{"compound": "isolated neutral Ga–Ge atom pair", "system": "most stable electronic state found, E = 0 for the dissociated atoms", "method": "scalar-relativistic ωB97M-V", "remark": "not checked against measurements", "pair interaction energy at an interatomic distance of 0.25 Å [eV]": 10109.6, "pair interaction energy at an interatomic distance of 0.3 Å [eV]": 6672.0, "pair interaction energy at an interatomic distance of 0.35 Å [eV]": 4405.5, "pair interaction energy at an interatomic distance of 0.4 Å [eV]": 3007.7, "pair interaction energy at an interatomic distance of 0.45 Å [eV]": 2141.6, "pair interaction energy at an interatomic distance of 0.5 Å [eV]": 1566.9}
{"compound": "isolated neutral Ni–Cu atom pair", "system": "most stable electronic state found, E = 0 for the dissociated atoms", "method": "scalar-relativistic Hartree-Fock", "remark": "not checked against measurements", "pair interaction energy at an interatomic distance of 2 Å [eV]": 1.356}
{"compound": "isolated neutral Li–Re atom pair", "system": "most stable electronic state found, E = 0 for the dissociated atoms", "method": "scalar-relativistic PBE0", "remark": "not checked against measurements", "pair interaction energy at an interatomic distance of 0.125 Å [eV]": 9388.3, "pair interaction energy at an interatomic distance of 0.15 Å [eV]": 6687.1, "pair interaction energy at an interatomic distance of 0.2 Å [eV]": 3691.9, "pair interaction energy at an interatomic distance of 0.25 Å [eV]": 2240.9, "pair interaction energy at an interatomic distance of 0.3 Å [eV]": 1463.9, "pair interaction energy at an interatomic distance of 0.35 Å [eV]": 1001.6}
{"compound": "isolated neutral Si–Re atom pair", "system": "most stable electronic state found, E = 0 for the dissociated atoms", "method": "scalar-relativistic Hartree-Fock", "remark": "not checked against measurements", "pair interaction energy at an interatomic distance of 0.25 Å [eV]": 9802.7, "pair interaction energy at an interatomic distance of 0.3 Å [eV]": 6243.7, "pair interaction energy at an interatomic distance of 0.35 Å [eV]": 4185.1, "pair interaction energy at an interatomic distance of 0.4 Å [eV]": 2914.5, "pair interaction energy at an interatomic distance of 0.45 Å [eV]": 2074.3, "pair interaction energy at an interatomic distance of 0.5 Å [eV]": 1495.7}
{"compound": "isolated neutral S–Ga atom pair", "system": "most stable electronic state found, E = 0 for the dissociated atoms", "method": "scalar-relativistic LDA", "remark": "not checked against measurements", "pair interaction energy at an interatomic distance of 1.8 Å [eV]": -3.749, "pair interaction energy at an interatomic distance of 2 Å [eV]": -4.574}
{"compound": "isolated neutral Nb–Cs atom pair", "system": "most stable electronic state found, E = 0 for the dissociated atoms", "method": "scalar-relativistic r2SCAN", "remark": "not checked against measurements", "pair interaction energy at an interatomic distance of 2.4 Å [eV]": 0.109, "pair interaction energy at an interatomic distance of 2.6 Å [eV]": -0.633, "pair interaction energy at an interatomic distance of 2.8 Å [eV]": -0.938}
{"compound": "isolated neutral N–Hg atom pair", "system": "most stable electronic state found, E = 0 for the dissociated atoms", "method": "scalar-relativistic MP2", "remark": "not checked against measurements", "pair interaction energy at an interatomic distance of 1.1 Å [eV]": 38.53, "pair interaction energy at an interatomic distance of 1.2 Å [eV]": 23.78, "pair interaction energy at an interatomic distance of 1.3 Å [eV]": 14.58, "pair interaction energy at an interatomic distance of 1.4 Å [eV]": 8.923, "pair interaction energy at an interatomic distance of 1.5 Å [eV]": 5.902, "pair interaction energy at an interatomic distance of 1.6 Å [eV]": 3.584}
{"compound": "isolated neutral H–Mg atom pair", "system": "most stable electronic state found, E = 0 for the dissociated atoms", "method": "scalar-relativistic MP2", "remark": "not checked against measurements", "pair interaction energy at an interatomic distance of 0.05 Å [eV]": 2541.4, "pair interaction energy at an interatomic distance of 0.07 Å [eV]": 1641.3, "pair interaction energy at an interatomic distance of 0.1 Å [eV]": 997.8, "pair interaction energy at an interatomic distance of 0.125 Å [eV]": 710.9, "pair interaction energy at an interatomic distance of 0.15 Å [eV]": 527.1, "pair interaction energy at an interatomic distance of 0.2 Å [eV]": 312.8}
{"compound": "isolated neutral F–Sc atom pair", "system": "most stable electronic state found, E = 0 for the dissociated atoms", "method": "scalar-relativistic ωB97M-V", "remark": "not checked against measurements", "pair interaction energy at an interatomic distance of 0.125 Å [eV]": 9526.1, "pair interaction energy at an interatomic distance of 0.15 Å [eV]": 6978.2, "pair interaction energy at an interatomic distance of 0.2 Å [eV]": 4046.1, "pair interaction energy at an interatomic distance of 0.25 Å [eV]": 2524.2, "pair interaction energy at an interatomic distance of 0.3 Å [eV]": 1678.8, "pair interaction energy at an interatomic distance of 0.35 Å [eV]": 1180.7}
{"compound": "isolated neutral Sn–Ba atom pair", "system": "most stable electronic state found, E = 0 for the dissociated atoms", "method": "scalar-relativistic r2SCAN", "remark": "not checked against measurements", "pair interaction energy at an interatomic distance of 0.35 Å [eV]": 9973.7, "pair interaction energy at an interatomic distance of 0.4 Å [eV]": 6978.1, "pair interaction energy at an interatomic distance of 0.45 Å [eV]": 5006.3, "pair interaction energy at an interatomic distance of 0.5 Å [eV]": 3685.9, "pair interaction energy at an interatomic distance of 0.6 Å [eV]": 2045.8, "pair interaction energy at an interatomic distance of 0.7 Å [eV]": 1215.7}
{"compound": "isolated neutral F–Rb atom pair", "system": "most stable electronic state found, E = 0 for the dissociated atoms", "method": "scalar-relativistic MP2", "remark": "not checked against measurements", "pair interaction energy at an interatomic distance of 0.15 Å [eV]": 11002.5, "pair interaction energy at an interatomic distance of 0.2 Å [eV]": 6430.2, "pair interaction energy at an interatomic distance of 0.25 Å [eV]": 4101.4, "pair interaction energy at an interatomic distance of 0.3 Å [eV]": 2699.5, "pair interaction energy at an interatomic distance of 0.35 Å [eV]": 1837.6, "pair interaction energy at an interatomic distance of 0.4 Å [eV]": 1292.8}
{"compound": "isolated neutral Sc–Ta atom pair", "system": "most stable electronic state found, E = 0 for the dissociated atoms", "method": "scalar-relativistic r2SCAN", "remark": "not checked against measurements", "pair interaction energy at an interatomic distance of 0.7 Å [eV]": 620.4, "pair interaction energy at an interatomic distance of 0.8 Å [eV]": 364.2, "pair interaction energy at an interatomic distance of 0.9 Å [eV]": 217.9}
{"compound": "isolated neutral He–Sb atom pair", "system": "most stable electronic state found, E = 0 for the dissociated atoms", "method": "scalar-relativistic Hartree-Fock", "remark": "not checked against measurements", "pair interaction energy at an interatomic distance of 2.4 Å [eV]": 0.587, "pair interaction energy at an interatomic distance of 2.6 Å [eV]": 0.344, "pair interaction energy at an interatomic distance of 2.8 Å [eV]": 0.199, "pair interaction energy at an interatomic distance of 3 Å [eV]": 0.115, "pair interaction energy at an interatomic distance of 3.25 Å [eV]": 0.057}
{"compound": "an isolated pair of neutral He and I atoms", "system": "lowest electronic state found, relative to the separate atoms", "method": "scalar-relativistic MP2", "remark": "not checked against measurements", "pair interaction energy at an interatomic distance of 0.1 Å [eV]": 7089.5, "pair interaction energy at an interatomic distance of 0.125 Å [eV]": 4904.7, "pair interaction energy at an interatomic distance of 0.15 Å [eV]": 3589.0, "pair interaction energy at an interatomic distance of 0.2 Å [eV]": 2148.6, "pair interaction energy at an interatomic distance of 0.25 Å [eV]": 1384.4, "pair interaction energy at an interatomic distance of 0.3 Å [eV]": 925.9}
{"compound": "isolated neutral Fe–Re atom pair", "system": "most stable electronic state found, E = 0 for the dissociated atoms", "method": "scalar-relativistic PBE0", "remark": "not checked against measurements", "pair interaction energy at an interatomic distance of 0.3 Å [eV]": 10653.5, "pair interaction energy at an interatomic distance of 0.35 Å [eV]": 7053.3, "pair interaction energy at an interatomic distance of 0.4 Å [eV]": 4765.9, "pair interaction energy at an interatomic distance of 0.45 Å [eV]": 3318.6, "pair interaction energy at an interatomic distance of 0.5 Å [eV]": 2376.5, "pair interaction energy at an interatomic distance of 0.6 Å [eV]": 1279.3}
{"compound": "Ta–Ta pair (neutral atoms, isolated)", "system": "most stable electronic state found, E = 0 for the dissociated atoms", "method": "scalar-relativistic ωB97M-V", "remark": "not checked against measurements", "pair interaction energy at an interatomic distance of 0.4 Å [eV]": 10116.8, "pair interaction energy at an interatomic distance of 0.45 Å [eV]": 7051.3, "pair interaction energy at an interatomic distance of 0.5 Å [eV]": 4959.2, "pair interaction energy at an interatomic distance of 0.6 Å [eV]": 2517.8, "pair interaction energy at an interatomic distance of 0.7 Å [eV]": 1344.6, "pair interaction energy at an interatomic distance of 0.8 Å [eV]": 755.0}